Computed values

1. ScGaO3 (space group R-3): r²SCAN (remark: doubtful: it includes the strain energy of another functional's geometry) enthalpy of mixing ΔH_mix from the R-3 end members Ga2O3 and Sc2O3 -1.894 meV/atom